Calculated properties

amorphous SiO₂ surface model (OH coverage = 4.1 nm⁻²), band of the bend of OH bonded to Si (mixed with the Si-O stretch of OH bonded to Si; the 2nd highest in wavenumber of 3 such; one mode per cell) at the reacting site before the step O-H* + O-Hf(OH)3* → (O)2Hf(OH)2* + H2O (earlier: HfCl4 binds at O-H and loses Cl as HCl, then H2O replaces the grafted group's Cl with OH, releasing HCl (three times)), cell area 1.5 nm² / PBEsol (remark: not checked against measurements; one small patch, and a learned potential made the glass) / infrared intensity (per cell, field normal to the surface): 4.5 km/mol
Si(100)-(2×1), with one H on each dimer atom, band of the wag of H bonded to two B (mixed with the bend of BH bonded to B and Si; wag of BH2 bonded to B; the higher in wavenumber of 2 such; one mode per cell) at the reacting site after the step Si-H* + B2H6 → Si-B2H5* + H2, 1.2 nm² cell / PBEsol (remark: not checked against measurements; the product may have lower forms; rough, from few k-points) / infrared intensity (per cell, summed over both in-plane directions): 15 km/mol
(0001)-oriented β-Si₃N₄ with 6.0 NH₂ and 6.0 NH surface species per nm², band of the scissor of NH2 bonded to Hf and Si (2 modes per cell) at the reacting site after the step N-H* + N-Hf(NH2)3* → (N)2Hf(NH2)2* + NH3 (earlier: HfCl4 binds at N-H and loses Cl as HCl, then NH3 replaces the grafted group's Cl with NH2, releasing HCl (three times)), cell area 1.5 nm² / PBEsol (remark: not checked against measurements; the product may have lower forms; rough, from few k-points) / infrared intensity (per cell, summed over both in-plane directions): 23 km/mol